First-principles data

## InScZnO4 in R3m
DFT (LDA) results
CBM effective mass: 0.27 m_e

## Sb2S3 in R-3m
PBE+D3(BJ) results
remark: doubtful: the gap is so narrow that the bands may be inverted
CBM effective mass: 0.17 m_e

## ordered In0.75Ga0.25Se0.75S0.25 in P3m1, trigonal
PBEsol+D3 results
CBM effective mass: 0.08 m_e

## AgAsO3 in R3m, rhombohedral
rSCAN results
CBM effective mass: 0.33 m_e

## Hf2N2O in Cm, monoclinic
DFT-PBEsol results
CBM effective mass: 1.18 m_e

## ordered Ge0.5Si0.5O2 in Cmmm, orthorhombic, ε = +3% along [100], all other strain components zero
DFT (r2SCAN) results
CBM effective mass: 0.34 m_e

## Ta2Li16N8O in R-3, rhombohedral, +1.5% biaxial strain in (0001), no Poisson relaxation
DFT-PBE results
CBM effective mass: 0.81 m_e

## ordered PbSn2S0.5Se2.5 in Cm, monoclinic
GLLB-SC results
CBM effective mass: 0.20 m_e